| formula | system | functional | remark | result |
|---|---|---|---|---|
| HF-modified H:Si(100)-(2×1) (1.7 added HF/nm², originally one H per dimer atom) | recoil ejection of SiF2 from the surface, entire SiF2 fragment knocked perpendicularly away from the surface, initially held by 2 Si–Si bonds with its Si atom 1.38 Å lower than the highest atom, lateral cell area 1.18 nm², 0 K | DFT-r2SCAN | Bader's method divides the host's own bonds unreliably | Bader effective charge of the struck silicon atom before momentum transfer 1.41 e; average Bader charge on the bonded Si neighbours prior to recoil 0.02 e |
| Si0.5Ge0.5(100)-(2×1), with one H on each dimer atom, then modified (H replaced by F: 1.6 per nm²) | recoil ejection of SiF from the surface, SiF recoiling as a unit along the outward normal, bound to the surface by 3 Si–Ge bonds, its Si initially 1.53 Å below the uppermost atom, 1.22 nm² supercell at 0 K | DFT-r2SCAN | Bader's method divides the host's own bonds unreliably | Bader effective charge of the struck silicon atom before momentum transfer 1.10 e; average Bader charge on the bonded Ge neighbours prior to recoil -0.14 e |